DFT results

According to HSE, a vanadium dopant on a silicon site in β-trisilicon tetranitride has a nearest-neighbor V-N distance (charge state -2) of 1.98 angstrom and a distance of the V atom from the lattice site, charge -2 of 0.17 angstrom.
According to r²SCAN, vanadium (V, which isn't a vacancy) on In's site in wurtzite InN in P63mc has a nearest-neighbor V-N distance (charge state +2) of 1.84 angstrom and a distance of the V atom from the lattice site, charge +2 of 0.01 angstrom.